C₁₃H₂₀BrNO₂ (P1̄, no. 2) was studied in hybrid DFT (HSE06), where its calculated lowest direct bandgap equals 3.95 eV and its calculated band-gap energy (incl. SOC) equals 3.88 eV.
Within hybrid DFT (HSE06), BaPd2F8 (C2/m) is found to have a calculated lowest direct bandgap of 3.23 eV.
Li2HgMnCl6 (R3) was studied in hybrid DFT (HSE06), where its calculated lowest direct bandgap equals 3.24 eV and its calculated band-gap energy (incl. SOC) equals 3.23 eV.
YCrTaO₆ (P3̄1c, no. 163) was studied in hybrid DFT (HSE06), where its calculated lowest direct bandgap equals 2.40 eV and its calculated band-gap energy (incl. SOC) equals 2.23 eV.
Within hybrid DFT (HSE06), Ca₃Si₂As₄ (P2₁/c, no. 14) is found to have a calculated lowest direct bandgap of 1.43 eV and a calculated band-gap energy (incl. SOC) of 1.41 eV.
Within hybrid DFT (HSE06), CsRb₂VO₄ (Pmn2₁, no. 31) is found to have a calculated lowest direct bandgap of 4.98 eV and a calculated band-gap energy (incl. SOC) of 4.98 eV.
RbTiCl₅ (Imm2, no. 44) was studied in hybrid DFT (HSE06), where its calculated lowest direct bandgap equals 3.75 eV and its calculated band-gap energy (incl. SOC) equals 3.71 eV.
NaSn₂(AsO₄)₃ (R3̄c, no. 167) was studied in hybrid DFT (HSE06), where its calculated lowest direct bandgap equals 4.11 eV, its calculated band-gap energy (incl. SOC) equals 4.11 eV and its calculated smallest direct gap including spin–orbit coupling (SOC) equals 4.11 eV.
C₁₉H₁₅NO₃S (P1̄, no. 2) was studied in hybrid DFT (HSE06), where its calculated lowest direct bandgap equals 2.50 eV and its calculated band-gap energy (incl. SOC) equals 2.43 eV.
Within hybrid DFT (HSE06), Chevrel-phase ThMo₆S₈ is found to have a calculated lowest direct bandgap of 1.58 eV, a calculated band-gap energy (incl. SOC) of 1.39 eV and a calculated smallest direct gap including spin–orbit coupling (SOC) of 1.57 eV.
Within hybrid DFT (HSE06), K₂PbNpO₆ (Fm3̄m, no. 225) is found to have a calculated lowest direct bandgap of 2.62 eV.
Na₃Bi₂ScO₆ (C2/m, no. 12) was studied in hybrid DFT (HSE06), where its calculated lowest direct bandgap equals 2.72 eV, its calculated band-gap energy (incl. SOC) equals 2.39 eV and its calculated smallest direct gap including spin–orbit coupling (SOC) equals 2.39 eV.
Pr₂Zr₂O₅Se₂ (I4/mmm, no. 139) was studied in hybrid DFT (HSE06) (remark: 4f levels left out), where its calculated lowest direct bandgap equals 2.79 eV.
Within hybrid DFT (HSE06), Tl₂InPaCl₈ (P2/m, no. 10) is found to have a calculated lowest direct bandgap of 1.97 eV, a calculated band-gap energy (incl. SOC) of 1.82 eV and a calculated smallest direct gap including spin–orbit coupling (SOC) of 1.84 eV.
LiBa₂AgH₆ (Fm3̄m, no. 225) was studied in hybrid DFT (HSE06), where its calculated lowest direct bandgap equals 2.06 eV and its calculated band-gap energy (incl. SOC) equals 2.06 eV.
Within r2SCAN+U, Cs₃MoF₇ (P4/mbm, no. 127) is found to have a calculated lowest direct bandgap of 2.01 eV.